Calculated properties

(1 0 0) monoclinic Lu2O3 surface in No. 12, film thickness 17.9 Å by r2SCAN → surface energy 1.4 J/m2
(0 1 0) CeIrSb surface in No. 62, film thickness 4.5 Å by r²SCAN+SOC (remark: doubtful: it includes the strain energy of another functional's geometry) → surface energy 1.1 J/m2
(0 0 1) TiV2Si6 surface in No. 21, film thickness 12.8 Å by r2SCAN → surface energy 2.3 J/m2
(1 1 1) TaH2 surface in No. 225, film thickness 15.6 Å by r²SCAN+SOC → surface energy 1.0 J/m2
BaAs3 in P21/c, (010) surface, 15.7 Å film by r2SCAN → surface energy 0.5 J/m2
(1 0 0) Hf2PdSi2 surface in No. 12, film thickness 17.9 Å by HISS (remark: doubtful: it includes the strain energy of another functional's geometry) → surface energy 2.3 J/m2
TiNb5Mo6 in Immm, (001) surface, 6.8 Å film by PBEsol → surface energy 2.9 J/m2
(1 1 0) BaCa2Au2 surface in No. 36, film thickness 8.3 Å by r2SCAN → surface energy 0.7 J/m2